{"formula": "HBr(ads) on clean Ag(111)", "case": "coverage 0.87 per nm², intact", "xc": "r2SCAN+rVV10", "shortest bond from adsorbate Br to surface Ag [Å]": 3.29, "largest change in Br-H bond length on adsorption [Å]": 0.038}